DFT results

- α-cristobalite SiO2(101) surface with 4.9 single silanol groups/nm², reaction O-GeH3* + NH3 → O-GeH2(NH2)* + H2 (co-reactant's ligand exchange; following O-H* + Ge2H6 → O-GeH3* + GeH4; the grafted Ge is bonded to one O of the surface; GeH3 = germyl), A_cell = 1.63 nm²: transition-state theory on HSE06-D3(BJ)//r²SCAN+rVV10 (remark: r2SCAN+rVV10 missed its lab check on barriers) log10 of the rate of crossing the barrier in s⁻¹ (from the gas at 1 Torr, per free site, 100 °C) -13.9, log10 of the rate of crossing the barrier in s⁻¹ (from the gas at 1 Torr, per free site, 200 °C) -10.9, log10 of the rate of crossing the barrier in s⁻¹ (from the gas at 1 Torr, per free site, 300 °C) -8.9, log10 of the rate of crossing the barrier in s⁻¹ (from the gas at 1 Torr, per free site, 400 °C) -7.5, log10 of the rate constant of crossing the barrier in s⁻¹ (from the adsorbed state, 100 °C) -12.8, log10 of the rate constant of crossing the barrier in s⁻¹ (from the adsorbed state, 200 °C) -7.9